Calculated properties

o-Hf0.5Zr0.5O2(100)/a-SiO2 heterostructure, O vacancy (charge -2; 4.5 Å into the orthorhombic Hf0.5Zr0.5O2 from the interface; nearest its centre are Zr at 1.8 Å, Zr at 2.0 Å and Hf at 2.1 Å) in a stack
functional: PBEsol on HSE06 geometries
remark: atoms' shifts narrowly missed their lab check; one small model of the interface; the alloy is an ordered stand-in
defect-induced Zr 3d BE shift in the initial-state approximation (one atom, 1.8 Å from the defect center): -0.52 eV
defect-induced Zr 3d BE shift in the initial-state approximation (one atom, 2.0 Å from the defect center): -1.08 eV
defect-induced Hf 4f BE shift in the initial-state approximation (one atom, 2.1 Å from the defect center): -0.29 eV
defect-induced O 1s BE shift in the initial-state approximation (one atom, 2.5 Å from the defect center): -0.08 eV
defect-induced O 1s BE shift without final-state effects (one atom 2.7 Å from the defect center, lower signed value of the 2 site types there): -0.12 eV
defect-induced O 1s BE shift without final-state effects (one atom 2.7 Å from the defect center, higher signed value of the 2 site types there): 0.20 eV